First-principles data

baddeleyite-type hafnium oxide, defect pair of Zr substituting for Hf and Lu substituting for Hf, charge 0, spin 1/2, about C1 symmetry, nucleus: Hf with 7 O at 2.04 to 2.20 Å, 2.11 Å from the atom with the most spin by r2SCAN on HSE06 geometries (remark: the isotropic part lacks core polarization) => isotropic hyperfine coupling constant of ¹⁷⁷Hf -18.2 MHz, axial part (A∥ − A_iso)/2 of the ¹⁷⁷Hf hyperfine tensor -0.61 MHz